Mg4Cd2TeSe5 [P1], -2% strain applied along the [001] axis
functional: r2SCAN
volume: 28.0 Å³/atom

PtIr2Cu3 [P-6m2]
functional: r2SCAN
volume: 13.3 Å³/atom